First-principles data

Within HSE06, bismuth-site antimony (Sb_Bi) in rhombohedral Bi2Se3 is found to have a distance from the Sb atom to its nearest neighbour, Se (charge 0) of 2.72 Å and a displacement of the Sb atom from the lattice site (charge 0) of 0.00 Å.
one Nb atom on free-standing monolayer 1H-MoS2 with Re in place of one Mo was studied in RPBE on r2SCAN+rVV10 geometries (remark: not checked against measurements; assumes that the spin changes freely; a lower state that displaces an atom of the sheet isn't counted), where its barrier to pass through the sheet from its deepest site equals 3.09 eV.
Within HSE06, the lithium-calcium pair (Li_Al–Ca_Al) in 2H-AlN (charge -2, spin 1/2, about Cs symmetry, nucleus: N with 2 Al at 1.83 Å, 1 Li at 2.07 Å and 1 Ca at 2.16 Å, with the most spin) is found to have a net p spin on the atom (in its PAW sphere) of 0.513 electrons.
A Ga atom (bonded to 5 O at 1.88 to 1.95 Å) in amorphous In-Ga oxide (In:Ga = 2:1) (defect-free, quenched sample 7) was studied in HSE06 on r2SCAN geometries (remark: such values missed their lab check; a learned potential made the glass), where its quadrupole coupling C_Q of ⁷¹Ga equals 21.2 MHz.